Computed values

1. AgBr7Rb2 [I4/mmm, No. 139]: DFT (LDA) atomic volume 32.2 A^3/atom
2. CHP5O3 [Cc, No. 9]: evGW@r2SCAN calculated Eg 2.02 eV
3. SrO [P63/mmc]: optB88-vdW formation energy from the elements -3.13 eV/atom; vs observed: SrO (rock salt, Fm-3m): formation enthalpy = -141 kcal/mol
4. Ag4CoNi2Pt [I4mm, No. 107]: DFT (r2SCAN) atomic volume 14.6 A^3/atom